Calculated properties

r2SCAN predicts that Heusler Fe2TiSn (Fm-3m) has a largest atomic moment of 2.19 μB, a magnetisation of 0.00 T and a size of the spin polarisation at Fermi level of 0.00 %.